With r2SCAN, we obtain for In2 Nb13 in P-1 a shear modulus of 41.4 GPa, a Young's modulus of 114 GPa, a Poisson ratio of 0.38, a density of 8.63 g/cm³, a hydrostatic bulk modulus of 161 GPa and a universal anisotropy index of 0.11.